At the PET-MAD-S 1.6 (machine-learned potential) level, SnAu<sub>3</sub>Sc<sub>4</sub> (10-10) (space group R-3m, rhombohedral) (thickness t = 5.6 Å) shows a surface energy σ of 1.20 J/m².
At the mBEEF level, Al<sub>4</sub>CdSb<sub>4</sub>S (11-20) (space group R3m, rhombohedral) (thickness t = 8.7 Å) (remark: doubtful: it includes the strain energy of another functional's geometry) shows a surface energy σ of 0.58 J/m².